DFT results

We ran PBEsol on HSE06 geometries on the P(Si) defect in β-silicon nitride in P63/m (charge 0, spin 1/2, about C1 symmetry, nucleus: Si with 4 N at 1.72 to 1.74 Å, 3.13 Å from the atom with the most spin) (remark: this charge is never the stable one; the isotropic part lacks core polarization) and found that its Fermi-contact hyperfine coupling a for silicon-29 is -105 MHz and its axial spin-dipolar term b of the ²⁹Si A-tensor (A∥ = a_iso + 2b) is -5.24 MHz.